DFT results

Calculations on Ta3VO10 in Pm with DFT (PBEsol) yield a volume of 13.3 Å³/atom.